Simulation summary

low-cristobalite SiO2(101) (single-silanol coverage: 4.9 nm⁻²), band of the Si-O stretch of OH bonded to Si (mixed with the motion of the slab's own bonds; the higher in wavenumber of 2 such; 3 modes per cell) at the reacting site after the step O-MoCl4* + BEt3 → O-MoEtCl3* + BEt2Cl (earlier: MoCl5 binds at O-H and loses Cl as HCl), cell area 1.6 nm² by GGA-PBEsol (remark: the product may have lower forms) -> mean bond length ⟨r⟩ of the stretching bonds 1.632 Å